Nb3FeRu2 (Cmmm) / r2SCAN / ρλ figure of merit along the worst transport axis 22.9 ×10⁻¹⁶ Ω m²
CuCoGaO4 (Imma) / r2SCAN+U / electron effective mass along b 1.1 m0 / m_e* along a 2.3 m0 / electron effective mass along the c axis 4.4 m0
Li3Fe2RhO6 (C2/m) / r2SCAN+U shifted to the HSE06 gap / RI (long-wavelength limit) 2.24 / high-frequency dielectric constant 5.02 / index of refraction n for 589 nm light 2.38 / long-wavelength birefringence 0.275 / double refraction for 589 nm light 0.383 / constringence 9.2
BaNi2In5 (Immm) / r2SCAN / spectral position of the reflectivity minimum 570 nm / reflectance at the local minimum of the reflection spectrum 50 %